{"compound": "ordered Ba0.5Ca0.5Be2N2", "space_group": "P4/nbm", "method": "r2SCAN+rVV10", "volumetric mass density [g/cm³]": 3.80, "energy relative to the most stable decomposition products [meV per atom]": -3, "cohesive energy per atom [eV/atom]": 5.18}
{"compound": "TlBiP2S6", "space_group": "P21", "method": "DFT (PBE)", "volumetric mass density [g/cm³]": 4.26, "energy relative to the most stable decomposition products [meV per atom]": -7, "cohesive energy per atom [eV/atom]": 3.34}
{"compound": "TiBeP", "space_group": "P4/nmm", "method": "DFT (r2SCAN)", "volumetric mass density [g/cm³]": 4.02, "energy relative to the most stable decomposition products [meV per atom]": 190, "cohesive energy per atom [eV/atom]": 4.65, "electronic DOS g(EF) [per eV per atom]": 0.53}
{"compound": "YFe2B2", "space_group": "I4/mmm", "system": "treated as non-magnetic", "method": "DFT (r2SCAN)", "volumetric mass density [g/cm³]": 6.05, "cohesive energy per atom [eV/atom]": 5.43, "electronic DOS g(EF) [per eV per atom]": 1.22}